Simulation summary

Crystal	System	Theory	Remark	Result
alpha-cristobalite SiO$_{2}$ (101) surface carrying 4.9 × 10¹⁴ single silanols/cm²	band of the O-H stretch of weakly hydrogen-bonded OH bonded to Hf and Si (one mode per cell) at the reacting site after the step O-HfCl3* + iPrOH → O-HfCl2(OiPr)* + HCl (earlier: HfCl4 binds at O-H and loses Cl as HCl), A$_{cell}$ = 1.6 nm²	DFT-PBEsol	not checked against measurements; another conformer than in r2SCAN+rVV10; the product may have lower forms; rough, from few k-points	total in-plane IR intensity per cell (both components added) 860 km/mol
OH-terminated amorphous InGaZnO$_{4}$ (6.9 OH nm⁻²)	band of the Ga-O stretch of OH bonded to Ga (the lower in wavenumber of 2 such; one mode per cell) at the reacting site before the step O-H* + O-AlMe2* → (O)2AlMe* + CH4 (earlier: AlMe3 monomer binds at O-H and loses Me as CH4), A$_{cell}$ = 1.2 nm²	DFT-PBEsol	not checked against measurements; one small patch, and a learned potential made the glass	per-cell infrared absorption intensity for light polarized normal to the surface 3.4 km/mol
hydroxyl-covered (0001) face of alpha-Al$_{2}$O$_{3}$ with 15.3 bridged OH groups/nm²	band of the O-H stretch of hydrogen-bonded OH bonded to two Al (the lower in wavenumber of 2 such; one mode per cell) at the reacting site after the step O-H* + (O)2MoF4* → (O)3MoF3* + HF (earlier: MoF6 binds at O-H and loses F as HF, then the grafted group loses F as HF to another O-H), A$_{cell}$ = 1.4 nm²	DFT-PBEsol	not checked against measurements; the product may have lower forms	per-cell infrared absorption intensity for light polarized normal to the surface 77 km/mol
bare Cu(111) surface	band of the rock of CH3 bonded to N (the 3rd highest in wavenumber of 3 such; one mode per cell) at the reacting site after the step SiMe3(NMe2) → SiMe3* + NMe2*, A$_{cell}$ = 0.9 nm²	r²SCAN+rVV10	not checked against measurements; the product may have lower forms	per-cell infrared absorption intensity for light polarized normal to the surface 0.0 km/mol